Computed values

Compound	Space group	System	Functional	Remark	Result
gas-phase dissociative electron attachment e⁻ + Mo(OMe)4 → Mo(OMe)3 + OCH3⁻	-	-	r2SCAN-D4//ωB97X-D3(BJ)	not checked against measurements; a ground state's spin is unsure	thermodynamic energy threshold E_thr at 0 K 1.73 eV
melt-quenched amorphous InGaZnO₄ (quench rate 3 K/ps)	-	O atom (of a hydroxyl; neighbours Zn at 1.97 Å (which has 4 O), Zn at 2.05 Å (4 O), In at 2.22 Å (5 O); H at 0.984 Å; 0.98 Å from the defect) at an O vacancy holding two H (charge +2; as one H on metal and a hydroxyl; the missing O was bonded to 3 Ga; nearest metals Ga at 1.6 Å, Ga at 2.1 Å, Ga at 2.7 Å, Ga at 2.9 Å and In at 3.4 Å)	HSE06 on r2SCAN geometries	such values missed their lab check; a learned potential made the glass; includes a lasting rearrangement of the glass	¹⁷O NMR quadrupolar coupling parameter C_Q -4.76 MHz; quadrupolar asymmetry 0.23
dangling bond on an As atom bonded to three Ga, near the HfO₂–GaAs(110) interface	-	1.2 Å into the GaAs from interface 2, the lower (110) face of GaAs against HfO2, total charge 0, reaction: As• + H2 → As-H + H	HSE06 hybrid DFT	one path at one site in one model; the dangling bond's spin starts on another atom; the released atom ends up bonded, not free; not checked against measurements	energy barrier from the initial state to the transition state 0.77 eV; reverse barrier 0.88 eV; ΔE = E_final − E_initial -0.11 eV
elementary step SiH₂I* + * → SiHI* + H* on C54-TiSi₂(111) with Si termination	-	-	harmonic transition-state theory on r2SCAN+rVV10//rev-vdW-DF2	the same calculation in rev-vdW-DF2 missed its lab check on barriers	log10 of the forward rate coefficient in s⁻¹ at 200 °C 9.6; log10 of the forward rate coefficient in s⁻¹ at 300 °C 10.2; log10 of the forward rate coefficient in s⁻¹ at 400 °C 10.5; log₁₀(k_−1/s⁻¹), reverse step, per site with θ = 1 for each reacting adsorbate, T = 300 °C 8.2
bare Cu(111)	-	reaction AlHMe2 → AlHMe* + Me* (AlHMe2 = hydridodimethylaluminium), 0.88 nm² cell	r2SCAN+rVV10	-	Al–C separation at the saddle point for the bond that breaks 2.89 Å; lower bound on the imaginary frequency of the transition state 64 cm-1
AlN(0001) with a mixed 3:1 NH₂:NH₃ termination, one group on every top Al atom	-	trimethoxy(propyl)silane adsorbed, slab cell with a surface area of 1.00 nm²	ωB97M-V//r2SCAN+rVV10	not checked against measurements; the polar slab has an unscreened field	energy change on adsorption of the intact molecule (negative if bound) -0.91 eV
amorphous In-Ga-Zn oxide (In:Ga:Zn = 2:2:1)	-	O atom (bonded to 2 In and 1 Ga; 3.76 Å from the defect) at interstitial H (charge -1; as H on metal; nearest metals In at 1.7 Å, Ga at 2.5 Å, Ga at 2.6 Å, Ga at 3.3 Å and Ga at 3.3 Å)	r2SCAN meta-GGA	not checked against measurements; a learned potential made the glass; the structure isn't a minimum in HSE06; usually not the lowest form at this charge; without the cell's charged background, about 0.2 eV higher per unit of positive charge; with the core hole its sign may differ	O 1s binding energy shift without final-state effects, relative to the O average in the defect-free film -0.02 eV; O 1s binding energy shift in the initial-state approximation, relative to the same atom without the defect 0.07 eV
rhombohedral YOF	R3̄m	H atom occupying a F lattice site	DD-RSH-CAM	a charge may not be stable; the carriers may be the host's own	ZPL energy for hole capture by the -1 charge state 7.45 eV; relaxation energy for hole capture in charge state -1 1.33 eV; average phonon energy ⟨ħω⟩ for hole trapping at a defect of charge -1 66 meV; lower bound to the Huang-Rhys S factor for hole capture at a centre in charge state -1 20.2; classical barrier for nonradiative hole capture in charge state -1 7.08 eV; PL peak position for radiative hole capture by the -1 charge state 6.13 eV
gas-phase dissociative ionization e⁻ + AlMe2(NH2) → AlMe(NH2)⁺ + CH3 + 2 e⁻	-	-	B2GP-PLYP-D3(BJ)//ωB97X-D3(BJ)	not checked against measurements	thermodynamic energy threshold E_thr at 0 K 9.86 eV
the reaction PH3* → PH2* + H* on Si-terminated PtSi(011) (axes b < a < c)	-	-	rev-vdW-DF2	-	stretched P-H bond length in the TS geometry (bond breaking) 1.69 Å; abs(ν_imag) at the TS, rigid slab 1001 cm-1; net Bader charge on the adsorbate in the activated complex -0.25 e; ZPE difference between transition state and initial state -0.13 eV
loss of one Cl atom from adsorbed SiClCH₃ to the surface, forming SiCH₃* and Cl*, on Si-terminated MoSi₂(112) in the tetragonal phase	-	-	harmonic transition-state theory on RPBE//rev-vdW-DF2	-	log10 of the forward rate coefficient in s⁻¹ at 200 °C 9.1; log10 of the forward rate coefficient in s⁻¹ at 300 °C 9.7; log10 of the forward rate coefficient in s⁻¹ at 400 °C 10.1
amorphous ZrSiO₄ network	-	one He atom, TS geometry, bottleneck site of one supercell, within a ring formed by 3 Zr, 4 Si and 7 O atoms, centred 1.59 Å from the closest atom of the undistorted network, shortest contact He···O = 2.08 Å	r2SCAN+rVV10	a learned potential made the glass	maximum guest harmonic frequency in the frozen-host approximation 730 cm-1; 2nd highest harmonic frequency of the guest (host atoms fixed) 240 cm-1
O interstitial in amorphous In-Ga-Zn-O (In:Ga:Zn = 3:1:2)	-	mean value over the sites	HSE06 hybrid DFT	a learned potential made the glass; not checked against measurements, and a related check on crystals missed; the RPA puts such levels lower in energy	(0/2−) charge transition level below the CBM 0.71 eV
clean m-ZrO₂(1̄11)	-	surface O atom (bonded to 2 Zr, and to Hf of the adsorbate; 0.1 Å above the adsorbate-free surface's top heavy atom) beside intact adsorbed Hf(NMe2)4, 0.75 nm⁻² coverage	HSE06 ΔSCF on r2SCAN+rVV10 geometries	its lab check passed, but had no case like this	O 1s binding energy (referenced to the vacuum level of the adsorbate-free surface, calibrated to one measured line) 534.55 eV; O 1s CLS relative to the substrate component -0.63 eV
first transition state in the aqueous cleavage of the Si-N bond of Si(NH2)2F-NHSiH3 (a cluster model of silicon nitride) by water	-	1 further explicit water, in pure water, associative path; at this point: Si-O forms and 2 H transfers	B3LYP-D4/C-PCM	-	Si(central)–N(leaving) bond length 1.724 Å; magnitude of the imaginary vibrational frequency 1090 cm-1; Si-O distance (forming bond) 2.015 Å; forming bond–leaving group bond angle 85 degrees
first activated complex formed when an aqueous H₂PO₄⁻ ion breaks the tantalum–oxygen bond of the Ta₂O₅ model compound TaO(OH)₂-OTaO(OH)₂	-	3 further explicit waters, etchant at 1 mol/L, a path on which the metal first binds the new group; at this point: Ta-O forms	ωB97M-V/SMD//B3LYP-D4	-	Ta–O(leaving group) Wiberg bond index 0.74; IAO-derived charge of the tantalum center 1.92 e; partial charge on the leaving oxygen from intrinsic atomic orbital analysis -0.84 e; Ta-O Wiberg bond order (forming bond) 0.06
gaseous SnCl3	-	name: tin trichloride	ωB97X-D3(BJ)	-	net atomic charge of tin in the Hirshfeld scheme 0.51 e; Hirshfeld (stockholder) charge of each Cl atom -0.17 e; Hirshfeld spin population on the Sn atom 0.58; unpaired spin population on each chlorine from Hirshfeld analysis 0.14
Ag	Fm3̄m	lead on the silver sublattice at the γ_us configuration for (111) slip by 1/6[112̄]	r2SCAN meta-GGA	-	lead Bader net charge at the nearest site to the fault plane 0.23 e; distance between lead and its closest atom, for Pb on the site nearest the fault plane 2.919 Å; Q_Bader(Pb), far from the fault 0.23 e; shortest interatomic distance to Pb at a site far from the fault 2.967 Å; relaxation volume far from the fault 10.3 Å^3
bare NiSi (010) substrate (Pnma axes, b < a, c)	-	N atom (bonded to 3 H, and to Si of the surface) of intact adsorbed NH3, 0.89 nm⁻² coverage	r2SCAN ΔSCF on r2SCAN+rVV10 geometries	its lab check passed, but had no case like this; the thin slab distorts; the surface is metastable, as it has a lower form	N 1s BE (vs. E_F, one-point calibration to experiment) 401.23 eV
substitutional Cl on the Al sublattice at the Σ7 (321)/[1̄11] STGB in CsCl-type RuAl	-	substitutional at an Al site 2.2 Å from the GB plane, one solute per 1.00 nm²	r2SCAN meta-GGA	not checked against measurements	segregation energy from substitutional solution in the RuAl bulk (negative when the solute is bound) -0.83 eV
layered hexagonal GaN doped with 8.33 cat% Sc, held flat	-	epitaxial constraint: wurtzite-phase (0001), biaxial strain +3%, single quasirandom configuration, Ga₄₄Sc₄N₄₈	HSE06 on r2SCAN+rVV10 geometries	not checked against measurements	film energy relative to the wurtzite-type film 378.2 meV per formula unit
conversion of [Cd(H₂O)₇]²⁺ to [CdF(H₂O)₅]⁺ in water by uptake of one F⁻ ion and loss of 2 H₂O	-	-	PBE0-D3(BJ)/SMD//B3LYP-D4 with no outer waters	the same calculation in ωB97M-V/SMD missed its lab check; the method's mean absolute error on like measurements is 8.8 log units	log10 of the stability constant at 25 °C 13.7
polar o-HfO₂ with 3.12% of the cations replaced by Ba and 1.56% of the O sites left vacant as compensation	-	biaxially strained (+2%) (111) film, single Hf₃₁BaO₆₃ SQS, coherent polarization reversal through the tetragonal structure	HSE06 on r2SCAN+rVV10 geometries	the tetragonal structure is no minimum here, so the path may pass by others	computed bandgap energy (at the transition state) 5.7 eV
amorphous SiO2 with 4.1 OH per nm²	-	band of the symmetric Si-Cl stretch of Cl bonded to Si (mixed with the skeletal bend at Si bonded to C, two Cl and O; one mode per cell) at the reacting site after the step O-H* + Si(nPr)Cl3 → O-Si(nPr)Cl2* + HCl, 1.5 nm² cell	rev-vdW-DF2	such values missed their lab check in r2SCAN+rVV10; one small patch, and a learned potential made the glass; the product may have lower forms; less sure, as it couples to atoms that were held	ν̃_harm 485 cm-1